YOsCl [P4/nmm, #129], spin polarization neglected
functional: DFT-PBE
mass per unit volume: 7.36 g/cm^3
atomization energy per atom: 5.58 eV/atom
electronic density of states at the Fermi level N(EF): 1.01 per eV per atom

Si3H(NH2)NCl7 [P1, #1]
functional: r2SCAN+D4
mass per unit volume: 1.82 g/cm^3
energy relative to the most stable decomposition products: 57 meV/atom

K4SnSb2F14 [P-1, #2]
functional: DFT-r2SCAN
mass per unit volume: 3.82 g/cm^3
energy relative to the most stable decomposition products: -8 meV/atom
atomization energy per atom: 4.00 eV/atom

KN3 [R-3m, #166]
functional: r2SCAN+rVV10
mass per unit volume: 1.71 g/cm^3
energy relative to the most stable decomposition products: 43 meV/atom
atomization energy per atom: 4.03 eV/atom
measured: KN3 (I4/mcm): density = 2.038 g/cm³

Y4Zn3Sn4 [R3m, #160], spin polarization neglected
functional: DFT-r2SCAN
mass per unit volume: 6.36 g/cm^3
atomization energy per atom: 3.78 eV/atom
electronic density of states at the Fermi level N(EF): 0.156 per eV per atom

Ta4RuC3 [R-3m, #166]
functional: DFT-PBE
mass per unit volume: 14.17 g/cm^3
energy relative to the most stable decomposition products: 53 meV/atom
atomization energy per atom: 8.37 eV/atom
electronic density of states at the Fermi level N(EF): 0.47 per eV per atom

LuPdAu [I4mm, #107]
functional: DFT-r2SCAN
mass per unit volume: 13.94 g/cm^3
energy relative to the most stable decomposition products: 40 meV/atom
atomization energy per atom: 4.85 eV/atom
electronic density of states at the Fermi level N(EF): 0.47 per eV per atom

AlVO4 [F-43m, #216]
functional: DFT-PBEsol
mass per unit volume: 1.87 g/cm^3